DFT results

With GGA-PBE, we obtain for AlO3Sc(11-20) surface (R3c) (thickness t = 10.1 Å) an ionization energy of 6.61 eV.
Calculations on Sc substituting for Nb (3-fold site) in Ti3Nb3Al2C4 (P-3m1) (16.7% Sc) with GGA-PBE yield a density of states within about 0.4 eV of the Fermi energy of 0.322 states/eV per atom.
Calculations on GaInTe2 (P4/mmm) with r²SCAN yield a lattice parameter a of 4.268 Å and a c-axis length of 6.142 Å.
Calculations on GaSeTeTl (Ima2) with PW91 (remark: doubtful: it includes the strain energy of another functional's geometry) yield an enthalpy of formation of -0.44 eV per atom.
With vdW-DF, we obtain for the (001) surface of PdSi (Pmmn) (5.0 Å film) a density of states within about 0.2 eV of the Fermi energy of 0.408 states/eV per atom.
With GGA-PBEsol, we obtain for Na2Ag2Sb4Se7S (Cm) a V/N of 23.6 Å3/atom.
With rigid-ion Morse (force field), we obtain for BaO9Sr2Ti3 (P-3m1) an elastic-constant Debye temperature T_D of 593.7 K.
With PBE+D3(BJ), we obtain for BiLi3(0001) surface (P63/mmc) (thickness t = 17.0 Å) an ionization energy of 2.73 eV. In experiments on BiLi3 (Fm-3m), the ionisation energy is 3.6 eV (photoemissive threshold).
Calculations on Pt2STe (R3m) with LDA yield a theoretical E_g of 0.00 eV.
With GGA-PBEsol, we obtain for cubic CTi2 a density of states within about 0.4 eV of the Fermi energy of 0.550 states/eV per atom.
With GGA-PBE, we obtain for a 2D form of S4SnZr an ionization energy of 6.59 eV.
Calculations on AuPt(10-10) surface (R-3m) (thickness t = 6.6 Å) with GGA-PBEsol yield a vacuum work function of 5.66 eV.
With GGA-PBE, we obtain for BiSb2ScSe2Te4 (Pm) a theoretical E_g of 0.74 eV.
Calculations on the V(Se)^0 defect (next to 2 Ta and 1 W) in MoSe8Ta2W (Pmm2) (periodic cell with 24 atoms) with PBE+D3(BJ) yield a density of states within about 0.4 eV of the Fermi energy of 0.400 states/eV per atom.
With LDA (VWN), we obtain for a (10-10) thin film of CrTe (approximately 10 Å thick, with S on the outermost Te sites) a net spin moment of 1.82 μB/atom.
With WC, we obtain for Sr2AlInSn2 (P63mc) (remark: doubtful: it includes the strain energy of another functional's geometry) an enthalpy of formation of -0.52 eV per atom.
With LDA, we obtain for a 2D form of MoS2Te2W (Cm) (3-layer stack) (remark: doubtful) an electron affinity of 4.19 eV.
With r²SCAN+rVV10, we obtain for a sheet of PbBr2 (Pnma) (3 layers) an ionization energy of 7.13 eV.
Calculations on a sheet of MoSeTe (P3m1) (1 layer) with SCAN (remark: doubtful) yield an electron affinity of 4.22 eV.
Calculations on the (100) surface of CoNiSi4 (P4/nmm) (7.5 Å film) with r²SCAN yield a vacuum work function of 5.07 eV.
With PBE+D3(BJ), we obtain for a sheet of W2MoS6 (Cm) (1 layer) an electron affinity of 3.95 eV.
Calculations on AsCd2Cl(11-20) surface (R3m) (thickness t = 4.4 Å) with GGA-PBEsol yield an ionization energy of 5.59 eV.
With GGA-PBEsol, we obtain for AsIn3Sb2(100) surface (I-4m2) (thickness t = 4.5 Å) an ionization energy of 4.81 eV.
With GGA-PBE, we obtain for Ga2Al3P3As2 (R3m) an enthalpy of formation of -0.49 eV per atom.